Calculations on In-doped wurtzite GaN with In on 8.33% of cation sites ((0001) film, equibiaxial strain +2%, one SQS realization (Ga44In4N48), single polarization domain) with r2SCAN+rVV10 (remark: this method missed its lab check) yield a substrate-clamped piezoelectric constant d33,f in the out-of-plane direction of 3.19 pm/V. Calculations on v_Si-O_C in beta-silicon carbide (3C polytype, charge +1, spin 3/2, about C3v symmetry, nucleus: C with 4 Si at 1.88 to 1.89 Å, 2.91 Å from the atom with the most spin, mean of 3 alike) with HSE (remark: a state with opposed spins is lower; not HSE06's ground state) yield an isotropic HFCC for ¹³C of 6.01 MHz, a b(¹³C) (where A∥ = a + 2b) of 1.64 MHz, a site spin magnetisation (Voronoi-cell integration) of 0.043 electrons, an integrated s spin density inside the atomic PAW sphere of 0.003 electrons and a p contribution to the site's PAW-sphere spin magnetisation of 0.024 electrons. Calculations on the 1/2⟨111⟩ screw dislocation in cubic tungsten [Im-3m] (1/2⟨111⟩ dislocation, line direction ξ = ⟨111⟩, dipole supercell with cores 24 Å apart) with GGA-PBEsol (remark: not checked against measurements) yield a (ΔV/V_bulk)_min of the atomic Voronoi cells at the core of 0.1 % and a maximum change in atomic Voronoi volume relative to bulk at the dislocation core of 3.4 %. Calculations on an O atom (bonded to 1 In, 1 Ga and 1 Zn; 3.52 Å from the defect) at interstitial H (charge +1; as a hydroxyl; nearest metals Ga at 2.5 Å, Ga at 2.5 Å, Zn at 2.6 Å, In at 2.9 Å and In at 3.2 Å) in a-InGaZnO4 (low density, 4.75 g/cc) with LAK on r2SCAN geometries (remark: such values missed their lab check; a learned potential made the glass; the structure isn't a minimum in HSE06) yield an electric quadrupole coupling constant C_Q of the O-17 nucleus of 4.77 MHz. With PBEsol + Landauer transport, we obtain for the P impurity in a Σ7 [-111](321) symmetric tilt boundary of FCC Rh (interstitial site, solute coverage 1.23 atoms/nm²) (remark: the same calculation in r2SCAN missed its lab check on pure metals' clean boundaries; may not be converged) a change in specific resistance relative to the clean grain boundary of -0.020 fΩ m², a specific resistance of 0.487 fΩ m², an electron reflection coefficient R (mean) of 52.8 % and a conductance per area from the Landauer formula of 1.084 ×10¹⁵ S/m². Calculations on the reaction Si-H + HCl → Si-Cl + H2 of one molecule with one Si-H bond in a-SiCN:H with 39 at.% H (modeled as Si36N22C28H54) (at one 1.49 Å bond picked as typical, with the attacked Si bonded to 2 H and 2 C, and the leaving H to 1 Si, with the molecule beside it, before it reacts) with r2SCAN+rVV10 (remark: the glass is a bond-switching model) yield a Bader charge on the attacked Si atom of 2.70 e, a q_Bader(leaving H) of -0.66 e, a Bader effective charge of the Cl atom originating from the molecule of -0.49 e and a partial charge (Bader) on the transferred H of 0.40 e. Calculations on interstitial N in Mo [Im-3m] with GGA-PBEsol (remark: not checked against measurements) yield a defect formation energy relative to the lowest-energy N site of 0.00 eV. Calculations on v_N-v_B in cubic boron nitride [F-43m] (lowest formation energy configuration for each q) with r²SCAN (remark: not checked against measurements) yield a relaxation volume of the defect with charge -2, electron chemical potential at the VBM of -0.2 Å^3, a relaxation volume for q = -2, EF at the CBM of -1.2 Å^3, a change in formation energy per unit tensile biaxial strain in the (001) plane for charge state -2 with the Fermi level at the valence band maximum of 6 meV/%, a strain derivative of the defect formation energy for uniaxial stress along [110] (tensile strain positive), charge state -2, EF at the VBM, minimum over defect orientations of 2 meV/% and a max ∂E_form/∂ε for [110] uniaxial stress, tension positive, maximum taken over orientations, charge state q = -2, εF = VBM of 5 meV/%. With LAK on r2SCAN geometries, we obtain for an In atom (bonded to 5 O; 3.24 Å from the defect) at interstitial H (charge -1; as H on metal; nearest metals In at 1.8 Å, Zn at 2.3 Å, Zn at 2.6 Å, Zn at 2.7 Å and In at 3.2 Å) in a-InZnO (In:Zn = 1:1) (remark: such values missed their lab check, which had only other elements; a learned potential made the glass; usually not the lowest form at this charge) a ¹¹⁵In NMR quadrupolar coupling parameter C_Q of -164 MHz. Calculations on the reaction Ru(EtCp)2(g) + 37/2 O2(g) → Ru(s) + 14 CO2(g) + 9 H2O(g) with r2SCAN+rVV10//rev-vdW-DF2 (remark: this method missed its lab check, putting depositions too far uphill) yield a ZPE-uncorrected reaction energy (electronic energies only) of -75.22 eV, a reaction free energy at 200 °C with each gas at 1 bar of -76.87 eV, a reaction free energy at 300 °C with each gas at 1 bar of -77.30 eV and a reaction free energy at 400 °C with each gas at 1 bar of -77.75 eV. With r²SCAN, we obtain for interstitial O next to interstitial O in monoclinic HfO2 [P21/c] (in its lowest form at each charge) (remark: not checked against measurements) a (2+/1+) double donor level above the valence band of 0.22 eV, a linear pressure coefficient of ε(+2/+1) − E_VBM of 4 meV/GPa and a pressure derivative of the (+2/+1) level depth below the conduction-band minimum of 2 meV/GPa. With transition-state theory on rev-vdW-DF2//r2SCAN+rVV10, we obtain for the reaction MoCl5 → MoCl4* + Cl* at a full inhibitor layer of butanethiol (bound by BuSH → C4H9S* + ½ H2; 6.1 per nm²), less one molecule per cell, on bare Cu(111) slab (10 Pa gas pressure, 1.48 nm² cell) (remark: not checked against measurements; each molecule is taken to wait as the bound ion; from a constrained structure, not a true saddle; includes a rearrangement of the surface; the adsorbed precursor is ionized, so this holds only at about one per cell; the inhibitors move aside, over an unknown barrier; the top may be a constrained point on the way into the layer; with estimated vibrations) a log10 of the rate constant from the adsorbed state in s⁻¹ at 400 °C of 6.2. Calculations on the gas-phase reaction TaMe4 → TaMe3 + Me with a collision-limit estimate on r2SCAN-D4//PBE0-D3(BJ) (remark: not checked against measurements; a ground state's spin is unsure) yield a log10 of an upper bound on the high-pressure rate constant in s⁻¹ at 200 °C of -13.3, a log10 of an upper bound on the high-pressure rate constant in s⁻¹ at 300 °C of -7.8 and a log10 of an upper bound on the high-pressure rate constant in s⁻¹ at 400 °C of -4.0. With rev-vdW-DF2, we obtain for a layer of adsorbed SiCl on silicon-terminated Mo3Si (110) (lateral cell area: 1.35 nm²) (remark: not checked against measurements) an average formation energy per adsorbate at a coverage of 0.7 nm⁻², relative to gas-phase SiH4, HCl and H2 of -1.50 eV, an average formation energy per adsorbate at a coverage of 3.0 nm⁻², relative to gas-phase SiH4, HCl and H2 of -1.59 eV, an average formation energy per adsorbate at a coverage of 4.4 nm⁻², relative to gas-phase SiH4, HCl and H2 of -1.54 eV, an average formation energy per adsorbate at a coverage of 5.9 nm⁻², relative to gas-phase SiH4, HCl and H2 of -1.49 eV, an average formation energy per adsorbate at a coverage of 7.4 nm⁻², relative to gas-phase SiH4, HCl and H2 of -1.42 eV and an average formation energy per adsorbate at a coverage of 8.9 nm⁻², relative to gas-phase SiH4, HCl and H2 of -1.30 eV. Calculations on the reaction Zr-O + H2 → Zr-H + H-O of one molecule with one Zr-O bond in glassy ZrO2 (for one representative 2.02 Å Zr–O bond, attacked Zr coordinated by 7 O, leaving O by 3 Zr, at 107° and 145° to the breaking bond) with transition-state theory on r2SCAN+rVV10 (remark: not checked against measurements; a learned potential made the glass; other bonds change too; may be several orders of magnitude too high; the search is unsure in glasses with a metal; the attacked bond doesn't fully break; no tunnelling or back reaction) yield a log10 per-bond rate (s⁻¹, equilibrated with 1 bar of gas, 25 °C) of -33.6. Calculations on the removal of one surface atom as Ni(g) on Ni(100) + 4.2 H/nm² (adsorbed on the bare surface) (A = 0.96 nm² per surface cell) with rev-vdW-DF2//r2SCAN+rVV10 (remark: not checked against measurements; a rebuilt layer, which a real surface needn't reach; an upper bound; its electronic state is in doubt) yield an energy of removal at the most favourable site found, using surface ligands where any are needed of 5.75 eV.